Simulation summary

Ga_Si near the Si3N4/Al0.25Ga0.75N heterointerface on the polar faces, 4.0 Å on the a-Si3N4 side of interface 1, Al0.25Ga0.75N(0001) metal face, site bonded to 4 N atoms | HSE (remark: one site in one model; the glass itself may hold the carrier; its rebonding leaves an atom further out short of a bond; involves a charge at which the stack's own anions bond to each other; this method missed its lab check) | thermodynamic charge-state transition energy (+1/-1) from the valence band top of Al0.25Ga0.75N: 0.99 eV | E_CBM(Al0.25Ga0.75N) − ε(+1/-1): 2.73 eV | ε(+1/-1) − E_VBM, a-Si3N4: 0.41 eV | E_c − E(+1/-1), amorphous Si3N4: 4.03 eV
interstitial H near the interface of SiO2 on the polar faces of Al0.25Ga0.75N, 1.0 Å into the amorphous SiO2 from interface 1, the metal face, (0001), of Al0.25Ga0.75N against SiO2, bonded to 1 O at charge +1, bonded to 1 Ga at charge -1 | TASK (remark: one site in one model; a metastable level in HSE06; the H stays a proton, with its electrons on the stack's own atoms; the same calculation in HSE06 missed its lab check) | thermodynamic charge-state transition energy (+1/0) from the valence band top of Al0.25Ga0.75N: 3.19 eV | thermodynamic charge-state transition energy (0/-1) from the valence band top of Al0.25Ga0.75N: 1.19 eV
an Al vacancy near the interface of Al2O3 on Al0.25Ga0.75N(0001), 4.1 Å into the Al0.25Ga0.75N from interface 2, the N face, (000-1), of Al0.25Ga0.75N against Al2O3, at a site bonded to 4 N | HSE (remark: one site in one model; the defect moves or rebonds away from this site; not converged with the cell's size; this method missed its lab check) | thermodynamic charge-state transition energy (+4/+3) from the valence band top of Al0.25Ga0.75N: 0.26 eV | E_CBM(Al0.25Ga0.75N) − ε(+4/+3): 3.45 eV | ε(+4/+3) − E_VBM, a-Al2O3: 1.30 eV | E_c − E(+4/+3), amorphous Al2O3: 4.14 eV